| Crystal | System | Method | Result |
|---|---|---|---|
| Σ = 5 [001] symmetric tilt boundary on (310) in face-centered cubic Ir | tension ⊥ GB, T = 0 K, fixed lateral cell, 44-site bicrystal, min. width 3.9 Å, GB–GB distance 14 Å, E_cut 450 eV, ε vs. clean bicrystal length, tension > 0 | PBEsol | tensile stress at 0% strain 0.3 GPa; tensile stress at 3% strain 15.8 GPa; tensile stress at 6% strain 27.8 GPa; tensile stress at 9% strain 36.5 GPa; tensile stress at 9.75% strain 38.1 GPa |
| Σ = 5 (310) symmetric tilt boundary about [001] in fcc copper decorated with substitutional tantalum | 0.20 nm² of GB area per Ta atom, stretched perpendicular to the GB plane at 0 K, in-plane lattice parameters fixed, bicrystal of 40 sites, 3.6 Å minimum width, GBs 12 Å apart, strain measured from the undoped bicrystal length, tension taken as positive | r2SCAN | tensile stress at 18% strain 20.9 GPa; tensile stress at 21% strain 22.0 GPa; tensile stress at 22.5% strain 22.3 GPa |